Computed values

According to GGA-PBEsol, antipolar orthorhombic HfO2 (space group Pbca) in which tantalum substitutes for 6.25% of the cations and nitrogen for 3.12% of the anions (fully relaxed Hf30Ta2O62N2 supercell, one special quasi-random structure) (remark: not checked against measurements) has a shortest edge of the pseudocubic cell of 4.984 Å, a middle edge of the pseudocubic cell of 5.044 Å and a longest edge of the pseudocubic cell of 5.210 Å.
According to DFT-LDA, m-HfO2 (space group P21/c) with substitutional Al at 3.12% and Gd at 3.12% of cation sites plus charge-compensating vacancies at 1.56% of O sites (fully relaxed Hf30AlGdO63 supercell, one special quasi-random structure) (remark: not checked against measurements) has a shortest edge of the pseudocubic cell of 5.060 Å, a middle edge of the pseudocubic cell of 5.137 Å and a longest edge of the pseudocubic cell of 5.206 Å.